Calculated properties

crystal & symmetry & system & theory & remark & result \\
\hline
amorphous InZnO_x (In/Zn = 1/2) & - & O atom (bonded to 2 In and 2 Zn; 2.60 Å from the defect) at an O vacancy (charge +2; the missing O was bonded to 2 In and 2 Zn; nearest metals Zn at 2.2 Å, In at 2.5 Å, In at 2.6 Å, Zn at 2.7 Å and Zn at 3.1 Å) & LAK on r2SCAN geometries & such values missed their lab check; a learned potential made the glass & C_Q(¹⁷O) -2.49 MHz \\
Ru_Ti at the coincidence-site interface between C54 TiSi$_{2}$(001) and WC-structure TaN(0001) terminated by Ta & - & 1 solute per 1.38 nm², 7:19 surface-cell coincidence, twist 4.2°, TaN strain -1.2% and -1.8%, axes set so that a < b < c & r²SCAN & this method missed its lab check; an idealized interface, with no sites tried inside the TaN; the host has moments that may be an artifact; the conductor would break within itself first & Rice-Wang embrittlement energy per solute atom, signed negative for embrittlers and positive for cohesion enhancers, solute ending up on the TiSi$_{2}$ fracture surface -0.26 eV; areal change in work of separation caused by the solute (negative if embrittling), solute on the TiSi$_{2}$ fracture surface -0.03 J m-2 \\
regular Ge-Ge bond + 2 H, GeO$_{2}$/Ge(001) interface, model 2 & - & 0.0 Å on the germanium side of interface no. 1 & TASK & one site in one model; one charge is only metastable; the passivant doesn't stay bonded at the defect; the defect moves or rebonds away from this site; the same calculation in HSE06 missed its lab check & thermodynamic transition level ε(+2/+1) relative to the Ge valence band maximum -0.03 eV; thermodynamic transition level ε(+2/0) relative to the Ge valence band maximum -0.50 eV; thermodynamic transition level ε(+1/0) relative to the Ge valence band maximum -0.96 eV \\
monoclinic HfO2 & P21/c & C on O's site next to a vacancy of O, on the O site with 4 Hf neighbours at a mean 2.20 Å and the O site with 3 Hf neighbours at a mean 2.08 Å, net spin 0 μB at charge +2 and 1 μB at charge +1, in a metastable form at charge +2 & HISS & one charge is never the lowest (negative U); a lower electronic state was found; one vibration describes it poorly; such values missed their lab check & Huang–Rhys factor in charge state +2, starting from the geometry of charge state +1 42; effective phonon energy at charge +2, +2/+1 configuration coordinate 35 meV; Huang–Rhys factor in charge state +1, starting from the geometry of charge state +2 100; effective phonon energy at charge +1, +2/+1 configuration coordinate 33 meV \\
dissociation of adsorbed (CH$_{3}$)$_{3}$CNH$_{2}$ into adsorbed CH$_{3}$C(CH$_{2}$)(CH$_{3}$)NH$_{2}$ and H on C$_{6}$H$_{6}$-precovered Mo(110) (1.7 C$_{6}$H$_{6}$ per nm²) & - & lateral cell area: 1.75 nm² & RPBE//rev-vdW-DF2 & - & transition-state energy relative to the adsorbed reactant 0.98 eV \\
bare WC(0001), ending in W & - & etch step CF4(g) → CF3 (on 3 W) + F (on 1 W) (CF4 breaking its C-F bond), 0.88 nm² cell & rev-vdW-DF2//r2SCAN+rVV10 & not checked against measurements & intrinsic barrier from the adsorbed state 1.23 eV; energy of the TS referenced to the separated reactants 1.09 eV; E$_{b}$,rev 2.41 eV; highest overall barrier between any state and a later state on the energy profile 1.23 eV \\
2H-aluminium nitride & - & complex formed by titanium replacing aluminum and carbon replacing nitrogen, charge 0, atom: Ti with 1 C at 1.90 Å and 3 N at 1.96 Å, part of the defect & r2SCAN ΔSCF & such values missed their lab check, which had only other elements & Ti 2p XPS chemical shift vs. Ti on the Al site (q = +1) -1.53 eV; Ti 2p initial-state CLS vs. Ti_Al (q = +1) -1.47 eV; core-hole screening contribution to the Ti 2p binding-energy shift with respect to substitutional Ti_Al with charge +1 -0.06 eV \\
amorphous InGaO_x (In/Ga = 2/1) & - & In atom (bonded to 5 O; 3.98 Å from the defect) at an O vacancy (charge 0; the missing O was bonded to 2 In and 1 Ga; nearest metals Ga at 1.5 Å, In at 1.9 Å, In at 2.4 Å, In at 3.2 Å and Ga at 3.3 Å) & HSE06 on r2SCAN geometries & such values missed their lab check, which had only other elements; a learned potential made the glass; the sign means little, as η is near 1 & ¹¹⁵In quadrupolar coupling constant C_Q 319 MHz \\
[Co(C$_{2}$H$_{8}$N$_{2}$)(H$_{2}$O)$_{4}$]³⁺(aq) ⇌ [Co(C$_{2}$H$_{8}$N$_{2}$)(OH)(H$_{2}$O)$_{3}$]²⁺(aq) + H⁺(aq) & - & ligand, in any protonation state: ethylenediamine & ωB97M-V/SMD//B3LYP-D4 with 12 explicit outer waters plus a DLPNO-CCSD(T) correction found without them & the same calculation in ωB97M-V/SMD missed its lab check; the method's mean absolute error on like measurements is 1.9 log units & −log₁₀ K$_{a}$ (T = 25 °C) 2.1 \\
Br/Al(110) at a coverage of 6.7 atoms/nm² & - & recoil ejection of Al from the surface, outward normal kick of 9.541 eV, Al site with 7 Al-Al and 2 Al-Br bonds to the surface, 2.24 Å down from the uppermost atom, 0.90 nm² surface cell at 0 K, one trajectory & r2SCAN molecular dynamics & - & ΔPE at 6.6 fs 0.71 eV; ΔPE at 13.85 fs 3.42 eV; ΔPE at 21.97 fs 5.55 eV; ΔPE at 44 fs 3.15 eV; ΔPE at 149.56 fs 6.64 eV; ΔPE at 211.89 fs 7.19 eV \\
amorphous In-Ga-Zn-O (In:Ga:Zn = 4:1:1) & - & In atom (with a share of the trapped electrons; neighbours O at 2.14, 2.18, 2.19, 2.19 and 2.38 Å; nearest metal In at 2.79 Å; 2.05 Å from the defect) at an O vacancy (charge 0; the missing O was bonded to 4 In; nearest metals In at 2.0 Å, In at 2.1 Å, In at 2.5 Å, In at 2.7 Å and Ga at 3.4 Å) & r2SCAN ΔSCF & not checked against measurements; a learned potential made the glass & In 3d binding energy relative to the average for indium in the defect-free film -0.21 eV \\
sinoite (disilicon dinitride oxide) & - & complex formed by an oxygen vacancy and a nitrogen-on-oxygen antisite, minimum-energy configuration at every charge state & HSE06 & not checked against measurements & min eig(P$_{ij}$), elastic dipole tensor, q = -1, E$_{F}$ − E$_{VBM}$ = 0 (positive for expansion) -8.8 eV; intermediate principal value of the elastic dipole tensor (positive = expansive) for charge state -1, Fermi level at the VBM -5.4 eV; P$_{1}$ in the -1 charge state for E$_{F}$ = E$_{v}$ (elastic dipole principal values ordered P$_{1}$ ≥ P$_{2}$ ≥ P$_{3}$, positive for dilatation of the crystal) -0.7 eV \\
Si-O bond breaking by NH$_{3}$(aq) in SiO$_{2}$ modeled as a Si(OSiH$_{3}$)$_{3}$-OH cluster & - & 3 additional explicit water molecules, 1 M etchant, associative mechanism & ωB97M-V/SMD//B3LYP-D4 & this method missed its lab check & E$_{el}$(TS1, Si-N formation) − E$_{el}$(separated reactants) -14.5 kJ/mol; electronic energy of TS2 (2 H transfers) relative to the separated reactants 53.1 kJ/mol; electronic energy of the second intermediate (adduct) relative to the isolated reactants 45.2 kJ/mol; ΔE(TS3, H transfer) relative to isolated reactants 55.5 kJ/mol \\
palladium diffusion along the Σ5 (310)[001] symmetric tilt grain boundary in fcc rhodium & - & - & r²SCAN & this method missed its lab check & E$_{seg}$ relative to the most stable bulk Rh site (negative = bound) -0.38 eV \\
β-Si$_{3}$N$_{4}$(0001) with 6.0 NH$_{2}$/nm² and 6.0 NH/nm² & - & band of the N-H stretch of hydrogen-bonded NH bonded to two Si (one mode per cell) at the reacting site after the step N-H* + B2H6 → N-B2H5* + H2, A$_{cell}$ = 1.5 nm² & PBEsol & the product may have lower forms & mean bond distance of the stretching bonds 1.046 angstrom \\
ZnO(0001) (wurtzite, hydroxylated, 5.6 bridging OH/nm²) & - & surface O atom (bonded to 2 Zn, and to Ga of the adsorbate; 0.2 Å above the adsorbate-free surface's top heavy atom) beside the adsorbed product of the step O-GaMe2* + H2O → O-GaMe(OH)* + CH4 (earlier: GaMe3 binds at O-H and loses Me as CH4), surface coverage 0.92 nm⁻² & HSE06 ΔSCF on r2SCAN+rVV10 geometries & its lab check passed, but had no case like this; the slab has an unscreened polarization field; the slab's own field lowers the top's lines by roughly 0.2 eV against the substrate's; the product may have lower forms & BE(O 1s) relative to E$_{vac}$ of the surface prior to adsorption (single-line experimental calibration) 532.45 eV; O 1s binding energy shift relative to the substrate peak -0.66 eV \\
bare (100)-oriented germanium surface with asymmetric dimers in a primitive (2×2) pattern & - & surface Ge atom (bonded to 3 Ge, and to Zr of the adsorbate; 0.3 Å below the adsorbate-free surface's top heavy atom) beside intact adsorbed ZrCl4, surface coverage 0.78 nm⁻² & r2SCAN+rVV10 & - & d$_{min}$(Ge–Ge) 2.45 angstrom; largest bonded Ge–Ge distance 2.51 angstrom; d(Ge–Zr_ads) 2.74 angstrom \\
Si–Cl bond scission by HF$_{2}$⁻(aq) in the Si(SiH$_{3}$)$_{3}$–Cl cluster representing a halogen-etched Si surface & - & 1 extra explicit H2O, 1 M etchant, associative mechanism & LC-ωPBE-D3(BJ)/SMD//B3LYP-D4 & this method missed its lab check; the change with temperature is unreliable; with so few waters the barrier may be far off & base-10 logarithm of the per-bond Eyring rate in s⁻¹ at 80 °C and an etchant concentration of 1 mol L⁻¹ 7.7 \\
Ca,Ta co-doped antipolar orthorhombic Pbca HfO$_{2}$ with 3.12% Ca and 6.25% Ta on the cation sites & - & σ = 0, single SQS configuration, Hf$_{29}$Ta$_{2}$CaO$_{64}$ & r2SCAN+rVV10 & not checked against measurements & shortest axis of the pseudocubic unit cell 4.991 angstrom; intermediate pseudocubic lattice parameter 5.050 angstrom; longest cell edge in the pseudocubic setting 5.219 angstrom \\
the aqueous cleavage of the Si-O bond of SiF-O at a corner of the cube Si8O12, whose other corners bear H (a cluster model of SiO2) by H3PO4 & - & 3 further explicit waters, etchant at 1 mol/L, associative path & ωB97M-V/SMD//B3LYP-D4 & this method missed its lab check & adduct-intermediate electronic energy measured from the reactants at infinite separation -17.1 kJ/mol; second-transition-state electronic energy ΔE measured from the isolated reactants (Si–O bond scission accompanied by 2 H transfers) 14.9 kJ/mol \\
antiparallel ZnI$_{2}$ bilayer (CdI$_{2}$ structure type) for the AbC AcB-to-AbC BaC sliding transition & - & stacking written from the bottom layer up, anion sites capitalized & r2SCAN+rVV10 & - & lattice constant (fixed at the monolayer value) 4.033 angstrom \\
reaction AlH3(N(CH3)3)* → AlH3* + N(CH3)3* on Al/Co-terminated CoAl(110) precovered with 6.6 Cl per nm² & - & lateral cell area: 0.91 nm² & r2SCAN+rVV10//rev-vdW-DF2 & the same calculation in rev-vdW-DF2 missed its lab check on clean surfaces' barriers; the layer rearranges into a higher form than its reference, and a lower one may exist; no saddle was found on the path; the slab's lower magnetic state isn't used & forward barrier on the proposed reaction coordinate, measured from the adsorbed reactant 1.10 eV \\
P42/nmc Hf$_{0.5}$Zr$_{0.5}$O$_{2}$ containing 6.25 cation% Gd, 3.12 cation% Ge and compensating vacancies on 1.56% of O sites & - & σ = 0, single SQS configuration, Zr$_{15}$Hf$_{14}$Gd$_{2}$GeO$_{63}$ & HSE06 & not checked against measurements & shortest axis of the pseudocubic unit cell 5.092 angstrom; intermediate pseudocubic lattice parameter 5.093 angstrom; longest cell edge in the pseudocubic setting 5.172 angstrom \\
cubic nickel disilicide & Fm-3m & Al$_{i}$ migration & r²SCAN & not checked against measurements & barrier to long-range 3D migration 1.53 eV; transition-state solution energy of Al, highest saddle, vs. elemental bulk Al 5.20 eV \\
Si$_{0.5}$Ge$_{0.5}$(100)-(2×1) with the dangling bond of every dimer atom saturated by one H & - & surface Si atom (bonded to 2 Si and Ge, and to Sn of the adsorbate; 0.1 Å below the adsorbate-free surface's top heavy atom) beside the adsorbed product of the step Si-H* + Sn(NMe2)4 → Si-Sn(NMe2)3* + HNMe2, surface coverage 0.82 nm⁻² & r2SCAN on r2SCAN+rVV10 geometries & one random arrangement of the alloy; the product may have lower forms & ground-state Bader charge of Si -0.04 e; Bader atomic charge q(Si) in the core-hole final state, hole charge counted -1.08 e \\
Si(100)-(2×1) with every dimer capped by one OH and one H, the OH groups aligned on one side of the row & - & surface O atom (bonded to Si, and to Hf of the adsorbate; 0.2 Å above the adsorbate-free surface's top heavy atom) beside reacted Hf(NEt2)4 (turned into C16H41HfN4 (with H from the slab, on O)), surface coverage 0.42 nm⁻² & r2SCAN+rVV10 & the surface is metastable, as it has a lower form; other products may be lower & bond distance R(O–Si) 1.62 angstrom; d(O–Hf_ads) 2.08 angstrom \\
MoI$_{4}$ on the Si-terminated tetragonal MoSi$_{2}$(112) surface at an initial H coverage of 7.3 atoms/nm² & - & lateral cell area: 1.24 nm² & RPBE//rev-vdW-DF2 & the same calculation in rev-vdW-DF2 missed its lab check on clean surfaces; the surface itself rearranges; the layer rearranges into a higher form than its reference, and a lower one may exist; it may split as it lands & adsorption energy, with more negative values meaning stronger binding 0.04 eV \\
clean TiN(100) & - & I atom (bonded to Ti of the surface) of reacted HI (split into I (on Ti) and H (on Ti)), surface coverage 0.86 nm⁻² & r2SCAN ΔSCF on r2SCAN+rVV10 geometries & its lab check passed, but had no case like this; other products may be lower & BE(I 3d5/2) relative to the Fermi edge with single-line experimental calibration 619.01 eV \\
H located at the Σ5 (001) twist grain boundary of fcc Cu & - & area per solute atom of 0.64 nm² & r²SCAN & this method missed its lab check & segregation energy from interstitial solution in bulk copper to the energetically most favourable site (negative if bound) -0.19 eV \\
hexagonal gallium mononitride & P6$_{3}$mc & N PKA, wurtzite-type, 192-atom supercell at 0 K, one trajectory, recoil atom 4-fold coordinated by Ga, launched with 32.6 eV along [0.11 0.08 -0.19 -1], 10° from head-on with a bonding partner, Ga atom 1.9 Å along the launch line and 0.3 Å off it & r2SCAN molecular dynamics & - & number of surviving Ga vacancies 0.00; number of surviving N vacancies 1; number of displaced atoms remaining (interstitial, off-site or antisite) 2; number of atoms that replaced another atom of the same element 0.00; distance between the initial and final positions of the primary knock-on atom (PKA) 4.1 angstrom \\
SiO2 on relaxed Si0.75Ge0.25(001) & - & Ge atom (bonded to 2 Si at 2.35 to 2.41 Å and 1 Ge at 2.42 Å; 0.0 Å from the defect's centre; 1.4 Å into the Si0.75Ge0.25 from the interface) at a Ge dangling bond (backed by two Si and one Ge) (charge 0; spin moment 1 μB; 1.4 Å into the Si0.75Ge0.25 from the interface) in a stack & HSE06 & one small model of the interface; the alloy is an ordered stand-in & ground-state intrinsic atomic orbital (IAO) charge on the germanium atom -0.04 e \\
amorphous InGaO_x (In/Ga = 1/1) & - & In atom (bonded to 6 O; 3.71 Å from the defect) at interstitial H (charge -1; as H on metal; nearest metals Ga at 1.6 Å, In at 2.0 Å, Ga at 2.7 Å, In at 2.7 Å and Ga at 3.3 Å) & r²SCAN & not checked against measurements; a learned potential made the glass; usually not the lowest form at this charge; without the cell's charged background, about 0.2 eV higher per unit of positive charge; with the core hole its sign may differ & initial-state contribution to the In 1s binding energy shift from the average over In atoms in the defect-free film 0.12 eV; initial-state ΔBE(In 1s) vs. the same atom without the defect -0.09 eV \\